Computed values

According to a collision-limit estimate on ωB97M-V//PBE0-D3(BJ), the gas-phase reaction TiMe(NMe2)3 → Ti(NMe2)3 + Me (remark: not checked against measurements) has a log10 of the upper-bound first-order rate constant (s⁻¹) in the high-pressure limit at 200 °C of -11.0, a log10 of the upper-bound first-order rate constant (s⁻¹) in the high-pressure limit at 300 °C of -6.0 and a log10 of the upper-bound first-order rate constant (s⁻¹) in the high-pressure limit at 400 °C of -2.4.
According to HSE06 on r²SCAN+rVV10 geometries, a 180°-twisted SnS2 bilayer with AbC AcB stacking (+4% in-plane biaxial strain, sites labeled bottom to top, uppercase for anions and lowercase for cations) (remark: not checked against measurements) has a theoretical band gap of 2.22 eV.
According to TASK on r²SCAN geometries, Ga-doped SiGe (F-43m, 6.25% of Si sites substituted, 1.5×10²¹ cm⁻³) (ordered alloy phase, periodic dopants in the neutral charge state, undoped r2SCAN lattice vectors, spin-orbit effects omitted) (remark: the same calculation in HSE06 missed its lab check) has an optical (conductivity) effective mass of holes of 0.320 m_e and a bare plasma frequency ω_p of 2.51 eV.
According to r²SCAN+rVV10, Si interstitial inside the layer of free-standing monolayer 2H-WS2 has an equilibrium charge state at midgap of 0.00 e.